Computed values

At the GGA-PBE level, the (100) face of costibite CoSbS (8.9 Å film) (remark: doubtful: it includes the strain energy of another functional's geometry) shows a surface energy σ of 1.09 J m-2.

At the PET-MAD-S 1.6 (machine-learned potential) level, a neutral tungsten monovacancy in WMo3N4 in P-6m2, hexagonal (32-atom cell, from the pure elements) shows a formation enthalpy of -0.19 eV.

At the GGA-PBEsol level, a neutral germanium monovacancy (site 1 of 4) in Ge2SiN4 in Pm, monoclinic (42-atom cell, from the pure elements) (remark: doubtful: it includes the strain energy of another functional's geometry) shows a formation enthalpy of 9.44 eV.

At the HSE06@PBE level, a neutral Te-on-Cd antisite (next to 3 S and 1 Te) in Cd2ZnSTe2 in P3m1 (24-atom cell) shows a calculated widest band gap in the vicinity of the Fermi level of 1.065 eV and a calculated ε(lowest unoccupied) − ε(highest occupied) of 1.065 eV.

At the GGA-PBE level, tin on the indium site in Pt2CuIn in P4/mmm, tetragonal (25% Sn) shows a cell parameter a of 4.074 Å, a c of 3.832 Å, a mean distance between the dopant and its 12 nearest neighbours of 2.824 Å and an atomic volume change ΔΩ/Ω0 of 0.193 %.

According to PET-OMat-S+D3(BJ) (machine-learned potential), HfZrCl8 in P2, monoclinic has a cell volume per atom of 27.5 Å3/atom.

According to PET-MAD-S 1.6 (machine-learned potential), TaNbWC3 in Imm2, orthorhombic has a cell volume per atom of 10.9 Å3/atom.

According to WC, the (100) surface of Ag2CuSn in Pmn21 (9.2 Å film) has a density of states within about 0.2 eV of the Fermi energy of 0.248 states/eV per atom.

According to GGA-PBEsol, nitrogen on the oxygen site (next to 1 W) in WMoO6 in P4mm, tetragonal (16.7% N) has a net spin magnetic moment per cell of 1 μ_B and a maximum spin magnetic moment on a single atom of 0.422 μ_B.

According to PBE0@PBE, a two-dimensional structure of InGaSSe in R3m, rhombohedral (3 layers) has a calculated Eg (direct) of 2.194 eV.

At the GGA-PBE level, the (001) face of orthorhombic FeB4 (4.5 Å film) (remark: doubtful) shows a workfunction of 5.36 eV.

According to rSCAN, the (100) face of PtGe2 in Pnnm, orthorhombic (11.5 Å film) has a density of states within about 0.2 eV of the Fermi energy of 0.464 states/eV per atom.

According to GGA-PBE, a neutral silicon interstitial in Zr3Ti2Si3 in P63/mcm, hexagonal (32-atom cell, from the pure elements) has a formation enthalpy of 0.37 eV.

At the GGA-PBE level, the (11-20) face of CoAg in R-3m, rhombohedral (9.5 Å film) shows an average nearest-neighbour interatomic distance of 2.526 Å, a geometric slab thickness excluding atomic radii of 8.498 Å and a shortest interatomic distance d_min of 2.286 Å.

At the GGA-PBE level, Pd substituting for Au (site 2 of 3) in Au5CuSn6 in P-3m1 (20% Pd) shows a cell parameter a of 4.312 Å, a c of 16.69 Å, a mean distance between the dopant and its 8 nearest neighbours of 2.803 Å and an atomic volume change ΔΩ/Ω0 of -2.550 %.

At the r²SCAN level, the (110) face of SnWO4 in I41md, tetragonal (9.5 Å film) shows a calculated VBM–CBM gap of 2.09 eV. When bulk SnWO4 (β, cubic, P213) is measured, the band gap is 2.6 eV.